Crystal & Space group & Method & Result \\
\hline
VTaLa$_{2}$N$_{5}$ & P2$_{1}$, No. 4 & r2SCAN & Fermi-level DOS including spin-orbit effects 0.09 per eV per atom; cohesive energy with SOC 6.34 eV atom⁻¹ \\
In$_{2}$Au$_{9}$Sr$_{3}$ & Immm, No. 71 & r2SCAN & Fermi-level DOS including spin-orbit effects 0.35 per eV per atom \\
Bi$_{2}$RuLa$_{4}$ & I4/mmm, No. 139 & r2SCAN+rVV10 & Fermi-level DOS including spin-orbit effects 0.72 per eV per atom \\
AcZn$_{3}$K$_{2}$F$_{12}$ & R$\bar{3}$m, No. 166 & r2SCAN & Fermi-level DOS including spin-orbit effects 0.43 per eV per atom \\
Sr8IrGa2 & C2/m & r2SCAN & Fermi-level DOS including spin-orbit effects 0.85 per eV per atom \\
Hf$_{4}$Sb$_{2}$AsP & P$\bar{3}$m1, No. 164 & r2SCAN & Fermi-level DOS including spin-orbit effects 0.22 per eV per atom \\
CrWNb$_{2}$ & P4/mmm, No. 123 & r2SCAN & Fermi-level DOS including spin-orbit effects 0.80 per eV per atom; cohesive energy with SOC 5.85 eV atom⁻¹ \\
Pu$_{2}$PbKBr$_{8}$ & P2/m, No. 10 & r2SCAN+rVV10 & Fermi-level DOS including spin-orbit effects 0.55 per eV per atom \\